Task: estimate the transition-state theory on rev-vdW-DF2//r²SCAN+rVV10 result for the reaction C6H15OSi* + H* → C6H16OSi at a full inhibitor layer of butyl(dimethylamino)dimethylsilane (bound by SiMe2(nBu)(NMe2) + H* → SiC6H15* + C2H7N; 2.7 per nm²) on amorphous Al2O3 with 7.2 OH/nm² (1.11 nm² cell) (remark: r2SCAN+rVV10 missed its lab check on layers' densities and losses; one patch of a glass that a learned potential made; the slab has a lower form).
Answer: Arrhenius E_a of the forward reaction at 250 °C 0.25 eV, log10(k_f/s⁻¹) at 250 °C 10.4, decadic logarithm of the reverse reaction rate constant, k in s⁻¹, at 250 °C 12.3, E_A (Arrhenius) for volatile product desorption at 250 °C 0.97 eV and common logarithm of k_des in s⁻¹ for the volatile product at 250 °C 10.1

Task: estimate the transition-state theory on rev-vdW-DF2//r²SCAN+rVV10 result for the reaction CH3O3S* → CH3O2S* + O* at a full inhibitor layer of methanesulfonic acid (bound by MeSO3H → CH3SO3* + ½ H2; 5.4 per nm²) on Cu (111), bare (1.48 nm² cell) (remark: r2SCAN+rVV10 missed its lab check on layers' densities and losses; other bonds change too; the initial surface has a lower form).
Answer: Arrhenius E_a of the forward reaction at 250 °C 1.43 eV, log10(k_f/s⁻¹) at 250 °C -0.4 and log10(r_fwd / s⁻¹) per site at 250 °C, reverse reaction neglected -0.4

Task: estimate the transition-state theory on optB88-vdW//r²SCAN+rVV10 result for the reaction C11H19O2* + H* → Hthd at a full inhibitor layer of 2,2,6,6-tetramethyl-3,5-heptanedione (enol) (bound by Hthd + OH* → C11H19O2* + H2O; 1.7 per nm²) on amorphous HfO2 with 6.7 OH/nm² (1.19 nm² cell) (remark: r2SCAN+rVV10 missed its lab check on layers' densities and losses; one patch of a glass that a learned potential made).
Answer: Arrhenius E_a of the forward reaction at 250 °C 1.15 eV, log10(k_f/s⁻¹) at 250 °C 1.9, decadic logarithm of the reverse reaction rate constant, k in s⁻¹, at 250 °C 10.7, E_A (Arrhenius) for volatile product desorption at 250 °C 1.19 eV and common logarithm of k_des in s⁻¹ for the volatile product at 250 °C 7.1

Q: What does transition-state theory on ωB97M-V//r²SCAN+rVV10 give for the reaction CHO2* + H* → H2 + CO2* at a full inhibitor layer of HCOOH (bound by HCOOH + NH2* → CHO2* + NH3; 4.3 per nm²) on amorphous Si3N4 with 4.3 NH2 and 4.3 NH per nm² (1.16 nm² cell) (remark: r2SCAN+rVV10 missed its lab check on layers' densities and losses; its edge-sharing tetrahedra may be unusually reactive; one patch of a glass that a learned potential made; the slab has a lower form)?
A: The Arrhenius E_a of the forward reaction at 250 °C is 3.74 eV, the log10(k_f/s⁻¹) at 250 °C is -22.5 and the decadic logarithm of the reverse reaction rate constant, k in s⁻¹, at 250 °C is 4.4.

Task: estimate the transition-state theory on r²SCAN+rVV10 result for the reaction C2H5O* + H* → EtOH at a full inhibitor layer of ethanol (bound by EtOH + OH* → C2H5O* + H2O; 3.4 per nm²) on amorphous SiO2 with 4.1 OH/nm² (1.45 nm² cell) (remark: this method missed its lab check on layers' densities and losses; a lower path may exist; one patch of a glass that a learned potential made; the products lie above the transition state; the slab has a lower form).
Answer: Arrhenius E_a of the forward reaction at 250 °C 1.58 eV, forward Arrhenius parameter lg(A/s⁻¹) at 250 °C 12.7 and log10(k_f/s⁻¹) at 250 °C -2.5

Task: estimate the transition-state theory on optB88-vdW//r²SCAN+rVV10 result for the reaction PC4H11O3* → PC4H10O2* + HO* at a full inhibitor layer of butylphosphonic acid (bound by BuPO3H2 → PC4H10O3* + ½ H2; 5.4 per nm²) on bare W(110) (1.48 nm² cell) (remark: r2SCAN+rVV10 missed its lab check on layers' densities and losses; an unconfirmed saddle; other bonds change too; the initial surface has a lower form; with estimated vibrations).
Answer: Arrhenius E_a of the forward reaction at 250 °C 0.67 eV, log10(k_f/s⁻¹) at 250 °C 7.3 and log10(r_fwd / s⁻¹) per site at 250 °C, reverse reaction neglected 7.3

Task: estimate the transition-state theory on rev-vdW-DF2//r²SCAN+rVV10 result for the reaction C4H9O2* + H* → C4H10O2 at a full inhibitor layer of butanal (bound by butanal + H* → C4H9O*; 3.0 per nm²) on hydroxylated ZrO2(-111) in the monoclinic phase, with 4.5 bridging OH/nm² (1.33 nm² cell) (remark: r2SCAN+rVV10 missed its lab check on layers' densities and losses; the reference surface relaxed to a lower form).
Answer: Arrhenius E_a of the forward reaction at 250 °C 0.75 eV, log10(k_f/s⁻¹) at 250 °C 5.1, decadic logarithm of the reverse reaction rate constant, k in s⁻¹, at 250 °C 11.3, E_A (Arrhenius) for volatile product desorption at 250 °C 1.52 eV and common logarithm of k_des in s⁻¹ for the volatile product at 250 °C 4.0

Q: What does transition-state theory on rev-vdW-DF2//r²SCAN+rVV10 give for the reaction C2H5S* → C2H5* + S* at a full inhibitor layer of ethanethiol (bound by EtSH → C2H5S* + ½ H2; 6.3 per nm²) on Ru (0001), bare (1.57 nm² cell) (remark: r2SCAN+rVV10 missed its lab check on layers' densities and losses; its electronic state is in doubt)?
A: The Arrhenius E_a of the forward reaction at 250 °C is 0.77 eV, the log10(k_f/s⁻¹) at 250 °C is 5.6 and the log10(r_fwd / s⁻¹) per site at 250 °C, reverse reaction neglected is 5.6.

Task: estimate the transition-state theory on r²SCAN+rVV10 result for the reaction C2F3O* → CF3* + CO* at a full inhibitor layer of CF3COOH (bound by CF3COOH → C2OF3* + O* + ½ H2; 3.9 per nm²) on Mo (110), bare (1.54 nm² cell) (remark: this method missed its lab check on layers' densities and losses).
Answer: Arrhenius E_a of the forward reaction at 250 °C 1.86 eV, forward Arrhenius parameter lg(A/s⁻¹) at 250 °C 13.1, log10(k_f/s⁻¹) at 250 °C -4.8 and log10(r_fwd / s⁻¹) per site at 250 °C, reverse reaction neglected -4.8